Computed values

We ran hybrid DFT (HSE06) on a Fe_B center in boron nitride [No. 216] (charge -1, spin 2, about D2d symmetry, nucleus: N with 4 B at 1.56 to 1.59 Å, 3.0 Å from the atom with the most spin, mean of 8 alike) and found that its p-projected spin magnetization within the atom's PAW sphere is 0.003 electrons.
We ran hybrid DFT (HSE06) on Hf_Y-Va_O in cubic yttrium(III) oxide (charge 0, spin 1/2, on the Y site with 6 O at a mean 2.28 Å, about C1 symmetry, nucleus: O with 4 Y at 2.24 to 2.31 Å, 4.46 Å from the atom with the most spin) and found that its p-projected spin magnetization within the atom's PAW sphere is 0.007 electrons.
We ran hybrid DFT (HSE06) on a K_Ga center in beta-gallia [No. 12] (charge -1, spin 1/2, on the Ga site with 6 O at a mean 2.00 Å, about C1 symmetry, nucleus: O with 3 Ga at 1.85 to 1.97 Å, 2.5 Å from the atom with the most spin) (remark: this charge is never the stable one) and found that its p-projected spin magnetization within the atom's PAW sphere is 0.107 electrons.
We ran hybrid DFT (HSE06) on interstitial N next to interstitial N in wurtzite AlN [P63mc] (charge -1, spin 1/2, about C1 symmetry, nucleus: N with 4 Al at 1.84 to 2.00 Å, 2.32 Å from the atom with the most spin) and found that its p-projected spin magnetization within the atom's PAW sphere is 0.068 electrons.
We ran hybrid DFT (HSE06) on vanadium substituting for titanium in anatase (titania) (charge +2, spin 1/2, about C1 symmetry, nucleus: O with 2 Ti at 2.07 to 2.23 Å and 1 V at 2.09 Å, with the most spin) (remark: a lower, rearranged state exists) and found that its p-projected spin magnetization within the atom's PAW sphere is 0.711 electrons.
We ran hybrid DFT (HSE06) on F_O-Mg_Hf in hafnium zirconate [No. 7] (polar orthorhombic phase, Hf and Zr in alternate (001) planes, charge 0, spin 1/2, on the O site with 1 Hf and 2 Zr at a mean 2.11 Å, about C1 symmetry, nucleus: O with 1 Hf at 2.00 Å, 1 Zr at 2.10 Å and 1 Mg at 2.16 Å, 2.63 Å from the atom with the most spin) (remark: this charge is never the stable one) and found that its p-projected spin magnetization within the atom's PAW sphere is 0.042 electrons.
We ran hybrid DFT (HSE06) on F_O-Sc_Hf in monoclinic hafnium dioxide (charge +1, spin 1/2, on the O site with 3 Hf at a mean 2.08 Å, about C1 symmetry, nucleus: O with 3 Hf at 2.04 to 2.15 Å, 2.71 Å from the atom with the most spin) and found that its p-projected spin magnetization within the atom's PAW sphere is 0.047 electrons.
When Na_Mg-Va_Mg in magnesia (charge 0, spin 3/2, about Cs symmetry, nucleus: O with 5 Mg at 2.04 to 2.08 Å, 3.05 Å from the atom with the most spin, mean of 2 alike) is calculated with hybrid DFT (HSE06), the p-projected spin magnetization within the atom's PAW sphere is 0.100 electrons.
We ran hybrid DFT (HSE06) on a Cu_Ge center in rutile germanium oxide (charge 0, spin 3/2, about Cs symmetry, nucleus: O with 2 Ge at 1.85 Å and 1 Cu at 1.95 Å, 1.95 Å from the atom with the most spin, mean of 2 alike) and found that its p-projected spin magnetization within the atom's PAW sphere is 0.116 electrons.
We ran hybrid DFT (HSE06) on S_O-Va_O in alpha-quartz silicon dioxide (charge +1, spin 1/2, about C1 symmetry, nucleus: O with 2 Si at 1.61 Å, 4.64 Å from the atom with the most spin) (remark: this charge is never the stable one) and found that its p-projected spin magnetization within the atom's PAW sphere is 0.006 electrons.
When Li_Zn-Li_Zn in indium gallium zinc oxide [No. 10] (Ga and Zn ordered in rows, charge -1, spin 1/2, about Cs symmetry, nucleus: O with 1 Li at 1.95 Å and 3 In at 2.12 to 2.14 Å, 2.87 Å from the atom with the most spin, mean of 2 alike) is calculated with hybrid DFT (HSE06), the p-projected spin magnetization within the atom's PAW sphere is 0.018 electrons.
We ran hybrid DFT (HSE06) on Sn on La's site in hexagonal La2O3 [P-3m1] (charge 0, spin 1/2, about C3v symmetry, nucleus: O with 1 Sn at 2.09 Å and 3 La at 2.46 to 2.56 Å, 2.09 Å from the atom with the most spin, mean of 3 alike) (remark: this charge is never the stable one) and found that its p-projected spin magnetization within the atom's PAW sphere is 0.095 electrons.
When Va_O-H_i in theta-aluminium oxide (charge 0, spin 1/2, on the O site with 3 Al at a mean 1.79 Å, about Cs symmetry, nucleus: O with 4 Al at 1.80 to 2.01 Å, 3.43 Å from the atom with the most spin, mean of 2 alike) is calculated with hybrid DFT (HSE06) (remark: this charge is never the stable one), the p-projected spin magnetization within the atom's PAW sphere is 0.009 electrons.
We ran hybrid DFT (HSE06) on Ge_Zr-Ti_Zr in m-zirconium oxide (charge +1, spin 1/2, about C1 symmetry, nucleus: O with 1 Ti at 1.91 Å and 2 Zr at 2.11 to 2.14 Å, 2.57 Å from the atom with the most spin) (remark: a lower, rearranged state exists) and found that its p-projected spin magnetization within the atom's PAW sphere is 0.015 electrons.
We ran hybrid DFT (HSE06) on Al_Si-Al_Si in sinoite (disilicon dinitride oxide) (charge +1, spin 3/2, about C1 symmetry, nucleus: N with 1 Si at 1.74 Å and 2 Al at 1.86 to 1.88 Å, with the most spin) and found that its p-projected spin magnetization within the atom's PAW sphere is 0.543 electrons.
When an Ag_i center in gallium(III) nitride (charge +2, spin 1/2, about Cs symmetry, nucleus: N with 4 Ga at 1.94 to 1.95 Å, 2.76 Å from the atom with the most spin) is calculated with hybrid DFT (HSE06), the p-projected spin magnetization within the atom's PAW sphere is 0.041 electrons.
When La_Hf-Va_O in hafnium orthosilicate [No. 141] (charge -2, spin 1/2, about Cs symmetry, nucleus: O with 1 Si at 1.70 Å and 2 Hf at 2.09 to 2.28 Å, 2.28 Å from the atom with the most spin) is calculated with hybrid DFT (HSE06), the p-projected spin magnetization within the atom's PAW sphere is -0.004 electrons.
When Cu_Zn-Si_Zn in zinc(II) oxide (charge +2, spin 1/2, about C1 symmetry, nucleus: O with 1 Cu at 1.89 Å and 3 Zn at 1.96 to 2.01 Å, 1.89 Å from the atom with the most spin) is calculated with hybrid DFT (HSE06), the p-projected spin magnetization within the atom's PAW sphere is 0.081 electrons.
When P on Si's site in ZrSiO4 [I41/amd] (charge -2, spin 1/2, about C1 symmetry, nucleus: O with 1 P at 1.66 Å and 2 Zr at 2.10 to 2.22 Å, 1.66 Å from the atom with the most spin) is calculated with hybrid DFT (HSE06) (remark: this charge is never the stable one), the p-projected spin magnetization within the atom's PAW sphere is 0.063 electrons.
When Tc on Si's site in beta-Si3N4 [P63/m] (charge 0, spin 1/2, about Cs symmetry, nucleus: N with 2 Si at 1.70 to 1.72 Å and 1 Tc at 1.87 Å, 1.87 Å from the atom with the most spin) is calculated with hybrid DFT (HSE06), the p-projected spin magnetization within the atom's PAW sphere is -0.007 electrons.